amorphous indium gallium zinc oxide with an atomic ratio of In:Ga:Zn = 4:1:1, O atom (neighbours Zn at 1.94 Å (which has 5 O), In at 2.04 Å (6 O), In at 2.05 Å (5 O); 3.16 Å from the defect) at an O vacancy (charge 0; the missing O was bonded to 3 In and 1 Zn; nearest metals In at 1.9 Å, In at 2.0 Å, In at 2.4 Å, Zn at 2.7 Å and Ga at 3.6 Å) / r2SCAN with a full core hole (remark: such values missed their lab check; a learned potential made the glass; it may ionize in a larger cell) / chemical shift of the O K absorption edge onset vs. the same atom with the defect absent -0.18 eV / O K-edge XANES centroid shift (same atom, with defect minus without) -0.16 eV
reduced-density amorphous InGaZnO4 (ρ = 4.75 g cm⁻³), hydroxyl's O at interstitial H (charge +1) / r2SCAN with a full core hole (remark: such values missed their lab check; a learned potential made the glass; some sites include a lasting rearrangement of the glass) / shift of the onset of the O K-edge absorption (relative to the same atom without the defect, mean over the 3 sites where it's bonded to 2 In) 1.93 eV / chemical shift of the O K-edge NEXAFS onset from the same atom's defect-free value, mean across the 3 sites with 2 In and 1 Zn in the first coordination shell 2.20 eV / chemical shift of the O K-edge NEXAFS onset from the same atom's defect-free value, mean across the 6 sites with 1 In and 2 Zn in the first coordination shell 1.97 eV / average shift in the center of gravity of the O K-edge absorption spectrum relative to the same atom without the defect (16 sites) 0.80 eV / shift in the centre of gravity of the O K-edge absorption with respect to the same atom in the absence of the defect, minimum across 16 sites 0.52 eV / maximum signed shift among 16 sites of the O K-edge NEXAFS centroid from that of the same atom in the defect-free cell 1.36 eV
amorphous In-Zn oxide (In:Zn = 1:1), O atom (neighbours Zn at 1.96 Å (which has 4 O), In at 2.12 Å (5 O), In at 2.13 Å (5 O), In at 2.23 Å (5 O); 3.53 Å from the defect) at an O vacancy (charge +2; the missing O was bonded to 4 In; nearest metals In at 1.8 Å, In at 2.3 Å, In at 2.7 Å, In at 2.7 Å and In at 3.4 Å) / r2SCAN with half a core hole (remark: such values missed their lab check; a learned potential made the glass; the structure isn't a minimum in HSE06; includes a lasting rearrangement of the glass) / chemical shift of the O K absorption edge onset vs. the same atom with the defect absent 0.25 eV / O K-edge XANES centroid shift (same atom, with defect minus without) 0.27 eV
amorphous In-Ga-Zn oxide (In:Ga:Zn = 4:2:3), O atom (of a hydroxyl; neighbours Zn at 2.02 Å (which has 4 O), Zn at 2.05 Å (4 O), In at 2.30 Å (6 O); H at 0.993 Å; 0.99 Å from the defect) at interstitial H (charge +1; as a hydroxyl; nearest metals Zn at 2.3 Å, Zn at 2.4 Å, In at 2.7 Å, In at 2.8 Å and Ga at 2.9 Å) / r2SCAN with a full core hole (remark: such values missed their lab check; a learned potential made the glass; the structure isn't a minimum in HSE06; includes a lasting rearrangement of the glass) / chemical shift of the O K absorption edge onset vs. the same atom with the defect absent 1.64 eV / O K-edge XANES centroid shift (same atom, with defect minus without) 1.04 eV
amorphous In-Ga-Zn oxide (In:Ga:Zn = 1:3:6), O atom (neighbours Ga at 1.85 Å (which has 4 O), Zn at 2.01 Å (4 O), Zn at 2.04 Å (3 O), Zn at 2.29 Å (4 O); 3.11 Å from the defect) at an O vacancy (charge 0; the missing O was bonded to 1 In and 2 Zn; nearest metals Zn at 1.6 Å, Zn at 1.7 Å, In at 1.9 Å, Zn at 3.0 Å and Zn at 3.0 Å) / r2SCAN with a full core hole (remark: such values missed their lab check; a learned potential made the glass) / chemical shift of the O K absorption edge onset vs. the same atom with the defect absent -0.26 eV / O K-edge XANES centroid shift (same atom, with defect minus without) -0.08 eV
amorphous indium gallium zinc oxide with an atomic ratio of In:Ga:Zn = 1:3:2, O atom (neighbours Ga at 1.89 Å (which has 4 O), Zn at 1.97 Å (4 O), Ga at 2.01 Å (5 O), In at 2.23 Å (5 O); 3.13 Å from the defect) at an O vacancy (charge +2; the missing O was bonded to 2 In and 1 Zn; nearest metals In at 2.2 Å, In at 2.5 Å, Zn at 2.7 Å, Ga at 3.4 Å and Ga at 3.5 Å) / r2SCAN with half a core hole (remark: such values missed their lab check; a learned potential made the glass; includes a lasting rearrangement of the glass) / chemical shift of the O K absorption edge onset vs. the same atom with the defect absent -0.46 eV / O K-edge XANES centroid shift (same atom, with defect minus without) -0.42 eV
amorphous In-Ga-Zn oxide (In:Ga:Zn = 5:1:3), O atom (neighbours Ga at 1.84 Å (which has 4 O), In at 2.19 Å (6 O), In at 2.28 Å (6 O), Zn at 2.35 Å (5 O); 2.68 Å from the defect) at an O vacancy (charge +2; the missing O was bonded to 2 In and 1 Zn; nearest metals Zn at 2.2 Å, In at 2.3 Å, In at 2.7 Å, Zn at 3.2 Å and In at 3.3 Å) / r2SCAN with half a core hole (remark: such values missed their lab check; a learned potential made the glass) / chemical shift of the O K absorption edge onset vs. the same atom with the defect absent -0.13 eV / O K-edge XANES centroid shift (same atom, with defect minus without) -0.17 eV
amorphous indium gallium zinc oxide with an atomic ratio of In:Ga:Zn = 1:1:2, O atom (neighbours Ga at 1.86 Å (which has 4 O), Zn at 1.91 Å (4 O), In at 2.13 Å (3 O); 3.41 Å from the defect) at an O vacancy (charge 0; the missing O was bonded to 1 In, 1 Ga and 2 Zn; nearest metals In at 1.5 Å, Zn at 2.2 Å, Zn at 2.3 Å, Ga at 2.7 Å and Zn at 3.5 Å) / LAK with a full core hole on r2SCAN geometries (remark: such values missed their lab check; a learned potential made the glass) / chemical shift of the O K absorption edge onset vs. the same atom with the defect absent 0.71 eV / O K-edge XANES centroid shift (same atom, with defect minus without) 0.01 eV